Calculated properties

CAM-B3LYP gives Sr4PSbICl (space group P-1) (P-1 order) (remark: doubtful: it includes the strain energy of another functional's geometry) an energy relative to the P2/m order of -56.62 meV/atom.
SevenNet-l3i5 (machine-learned potential) gives Li2CdPbO4 (space group Imma) (Imma order with 46% unlike pairs) an energy relative to the P2/m order of 6.876 meV/atom.
SCAN gives PbSn2HgSe4 (space group Imma) (Imma order with 62% unlike pairs) (remark: doubtful: it includes the strain energy of another functional's geometry) an energy relative to the P2/m order of -0.071 meV/atom.
r2SCAN-L gives Mg2HfTiN4 (space group P1) (remark: doubtful: it includes the strain energy of another functional's geometry) an energy relative to the P2/m order of -4.937 meV/atom.
PET-OMat-S+D3(BJ) (machine-learned potential) predicts that HfZr2PtSe8 (space group Pm) has an energy relative to the P2/m order of -2.961 meV/atom.
r2SCAN+rVV10+SOC predicts that Cd2HfZrN4 (space group Imma) (Imma order with 46% unlike pairs) (remark: doubtful: it includes the strain energy of another functional's geometry) has an energy relative to the P2/m order of 4.982 meV/atom.
r²SCAN gives PbCdSn2Se4 (space group P-1) an energy relative to the P2/m order of -7.548 meV/atom.
OFR2 gives ZrSnPt2Se8 (space group Pm) (remark: doubtful: it includes the strain energy of another functional's geometry) an energy relative to the P2/m order of -27.53 meV/atom.
CAM-B3LYP gives Sr4As2ClBr (space group P1) (remark: doubtful: it includes the strain energy of another functional's geometry) an energy relative to the P2/m order of -0.642 meV/atom.
PET-OMat-S (machine-learned potential) predicts that Y4AsSb2Se (space group Imma) (Imma order with 46% unlike pairs) has an energy relative to the P2/m order of -0.086 meV/atom.
HSEsol+SOC gives Mg2ZrTaN4 (space group Imma) (Imma order with 46% unlike pairs) (remark: doubtful: it includes the strain energy of another functional's geometry) an energy relative to the P2/m order of -7.031 meV/atom.
BLYP predicts that Li2YScTe4 (space group Cmmm) (remark: doubtful: it includes the strain energy of another functional's geometry) has an energy relative to the P2/m order of 103.6 meV/atom.